First-principles data

According to ωB97M-V//ωB97X-D3(BJ), the gas-phase dissociative electron attachment e⁻ + TaCl4(hfac) → TaCl4⁻ + hfac (hfac: hexafluoroacetylacetonato) (remark: not checked against measurements; a ground state's spin is unsure) has a thermodynamic threshold energy at 0 K of 2.20 eV.

According to r2SCAN-D4//ωB97X-D3(BJ), THF⁺/TiCl4⁻ ion-pair formation from gas-phase TiCl4(thf) by electron impact, e⁻ + TiCl4(thf) → TiCl4⁻ + THF⁺ + e⁻ (thf: tetrahydrofuran) (remark: not checked against measurements) has a thermodynamic threshold energy at 0 K of 7.05 eV.